Calculated properties

Crystal & Symmetry & System & Method & Result & expt. \\
\hline
W$_{2}$Mo$_{2}$B$_{3}$ & Imm2 & - & DFT (r2SCAN) & bulk modulus B 322 GPa & - \\
SrPdSi & P213 & - & DFT (r2SCAN) & mean atomic volume 23.2 Å³/atom & - \\
KGdRu$_{4}$P$_{4}$ & P4/mmm & - & DFT (r2SCAN) & magnetic moment per atom 0.00 μB/atom & - \\
BiSnBr$_{2}$ & P$\bar{3}$m1 & - & r²SCAN+rVV10 & enthalpy of formation -0.56 eV per atom & - \\
ZnBe$_{2}$MoN$_{4}$ & P2$_{1}$ & - & hybrid DFT (HSE06) & calculated minimum direct band gap 3.42 eV & - \\
La$_{2}$Co$_{2}$O$_{5}$ & Ima2 & - & DFT (r2SCAN) & mean atomic volume 13.5 Å³/atom & - \\
TlLuF$_{6}$ & P2$_{1}$/m & - & DFT (r2SCAN) & magnetic moment per atom 0.00 μB/atom & - \\
AgMn(CO$_{3}$)$_{2}$ & P$\bar{1}$ & - & r²SCAN+U & calculated minimum direct band gap 0.79 eV & - \\
LiCaScF$_{6}$ & P$\bar{3}$1c & - & DFT (r2SCAN) & magnetic moment per atom 0.00 μB/atom & - \\
Mn$_{2}$FeCl$_{6}$ & Pnnm & - & DFT (r2SCAN) & highest magnetic moment on any atom 4.40 μ_B; μ$_{0M}$ 0.00 T; magnetic energy difference ΔE = E$_{other}$ − E$_{FM}$ (lowest-energy other order) -59 meV per magnetic atom & - \\
Fe7O9F3 & R3 & - & r²SCAN+U & mass density 4.89 g cm⁻³ & - \\
HfTaO$_{4}$Cl & P$\bar{1}$ & ISPIN = 1 & DFT (r2SCAN) & mass density 6.66 g cm⁻³; atomization energy per atom 6.98 eV per atom & - \\
CeCuNSe & P4/nmm & - & r²SCAN+rVV10 & enthalpy of formation -1.30 eV per atom & - \\
TlInSnS$_{4}$ & P2/m & - & hybrid DFT (HSE06) & calculated electronic band gap 1.82 eV & TlInSnS4 (hexagonal): band gap 1.8 eV \\
Fe$_{2}$Cr$_{3}$O$_{12}$ & Pbcn & element: Li & r²SCAN+U & average binding energy of interstitial Li 3.36 eV per atom; average open-circuit voltage (OCV) for Li insertion 3.36 V; volume increase of the Li-filled structure relative to the unfilled host -1.0 %; incorporated Li content x (atoms/f.u.) 0.5; energy above competing phases after full Li insertion 18 meV per atom & - \\
RbCdBr$_{3}$ (rubidium cadmium bromide) & P6$_{3}$/mmc & - & hybrid DFT (HSE06) & magnetic moment per atom 0.00 μB/atom & - \\